DFT results

[r²SCAN] Sb on Ti's site in amorphous Ti42Si8N50, mean over sites (remark: not checked against measurements; a learned potential made the glass; some hops end in hardly any well; sites were chosen for an easy hop of the host's atom): activation barrier for a jump into an adjacent vacant Ti site = 0.70 eV
[PBEsol on r2SCAN geometries] Pd on Ti's site in amorphous Ti38B25N37, mean over sites (remark: not checked against measurements; a learned potential made the glass; sites were chosen for an easy hop of the host's atom): activation barrier for a jump into an adjacent vacant Ti site = 0.79 eV